Simulation summary

Within r2SCAN+D3(BJ)-ATM, HfTiInN (space group P-3m1) is found to have a cell volume per atom of 15.4 Å³/atom.